Calculated properties

compound & symmetry & theory & mean atomic volume [A^3/atom] \\
\hline
Mo$_9$Zn$_7$Al$_{20}$ & Fmmm & OFR2 & 14.5 \\